First-principles data

time-dependent r2SCAN gives LiTi2O4 spinel an energy of the dominant peak in the electron energy-loss spectrum from time-dependent DFT of 26.1 eV.
time-dependent r2SCAN gives monoclinic Co3Ir5 (C2/c, no. 15) an energy of the dominant peak in the electron energy-loss spectrum from time-dependent DFT of 31.4 eV.
time-dependent r2SCAN gives triclinic La11V4O26 (P-1, no. 2) an energy of the dominant peak in the electron energy-loss spectrum from time-dependent DFT of 30.2 eV.
time-dependent r2SCAN gives rhombohedral Si2BAs (R3m, no. 160) an energy of the dominant peak in the electron energy-loss spectrum from time-dependent DFT of 18.3 eV.
time-dependent r2SCAN gives rhombohedral Bi6IO12 (R-3, no. 148) an energy of the dominant peak in the electron energy-loss spectrum from time-dependent DFT of 20.1 eV.
time-dependent r2SCAN gives Mn3Al2B2 (Cmmm) an energy of the dominant peak in the electron energy-loss spectrum from time-dependent DFT of 21.2 eV.
time-dependent r2SCAN gives ZrSi2-type hafnium disilicide an energy of the dominant peak in the electron energy-loss spectrum from time-dependent DFT of 19.3 eV.
time-dependent r2SCAN gives NpNiRu (Imma) an energy of the dominant peak in the electron energy-loss spectrum from time-dependent DFT of 31.3 eV.
time-dependent r2SCAN gives monoclinic CoRhS4 (P21/c, no. 14) an energy of the dominant peak in the electron energy-loss spectrum from time-dependent DFT of 24.0 eV.
time-dependent r2SCAN gives tetragonal EuIr2Si2 (I4/mmm, no. 139) an energy of the dominant peak in the electron energy-loss spectrum from time-dependent DFT of 20.6 eV.
time-dependent r2SCAN gives orthorhombic Gd2Co2Al (Immm, no. 71) an energy of the dominant peak in the electron energy-loss spectrum from time-dependent DFT of 14.9 eV.
time-dependent r2SCAN predicts that tetragonal Al2GeS (I-42d, no. 122) has an energy of the dominant peak in the electron energy-loss spectrum from time-dependent DFT of 16.1 eV.